Task: estimate the PBEsol result for Ta2Ru6AlZn3 in I4mm, #107.
Answer: ΔH_f -0.28 eV atom⁻¹

Task: estimate the SevenNet-l3i5 (machine-learned potential) result for Sn2Nb2O7 in C2/m.
Answer: ΔH_f -2.05 eV atom⁻¹

Task: estimate the HSE06 result for CsRb2Na3Bi2 in R-3m, #166.
Answer: ΔH_f -0.40 eV atom⁻¹

Task: estimate the LDA result for SrMgBr2 in R-3m, #166.
Answer: ΔH_f -1.46 eV atom⁻¹